Calculated properties

hexagonal ordered Hf0.25Zr0.75 [#194] (-0.8% (0001) biaxial strain) was studied in PET-OMAD-S (machine-learned potential), where its volume per atom equals 22.1 Å³ per atom. Within PBE+D3(BJ), monoclinic Hf2ZrSnS8 [#10] (+3.6% (001) biaxial strain) is found to have a volume per atom of 23.1 Å³ per atom.